InNbCl6 [C2/m, no. 12] / r2SCAN+rVV10 / electron effective mass m*: 2.70 m_0
Zn2TiO4 [C2] / r²SCAN / electron effective mass m*: 1.90 m_0
KSnVTe4 [Pm] / r2SCAN+rVV10 / electron effective mass m*: 1.70 m_0
Li9Mg3(PO4)4F3 [P63, no. 173] / r²SCAN / electron effective mass m*: 0.61 m_0